Sr2GeSe2S2 in Ama2 | PBEsol, with HSE06's band energies | acoustic phonons' share of the electrons' resistance, to the nearest 5%: 5 % | momentum relaxation time of electrons: 12 fs | electron mobility from full matrix elements, along the best axis: 42 cm²/(V s) | size of the Seebeck coefficient with 10¹⁸ electrons per cm³, by that model: 390 μV/K | electrons' density-of-states mass on HSE06's bands: 0.52 mₑ | momentum relaxation time of holes: 7 fs
Mg4Co3Al2Sn3O16 in Cm | r2SCAN+U | energy of formation: -2.26 eV/atom
ZnRuO4 in P2/c | r2SCAN | free path beyond which half of the heat is carried at 300 K by the Boltzmann equation in r2SCAN: 17.2 nm | share of the heat-carrying phonons' scattering that is by four-phonon collisions at 300 K by the Boltzmann equation in r2SCAN: 6.5 % | share of the lattice thermal conductivity in r2SCAN at 300 K that is left in grains of 50 nm: 68.1 %
monoclinic LiVO3 in C2/c | r2SCAN+U (remark: without LO-TO splitting) | top optical phonon: 1007 cm-1